{"formula": "α-cristobalite SiO₂(101) at 4.9 NH₂/nm²", "case": "etch step (*O)2SiF2 + HCl(g) → (*O)SiClF2 + *OH (HCl breaking the Si-O back bond; once the site has reacted with 1 HF), periodic slab with a lateral area of 1.63 nm²", "xc": "r2SCAN+rVV10", "remark": "the surface is metastable, as it has a lower form", "computed gap between the highest occupied and lowest unoccupied levels of the thin slab before reaction, including surface states [eV]": 5.37, "computed thin-slab energy gap with the products still on the surface, taking surface states into account [eV]": 5.50}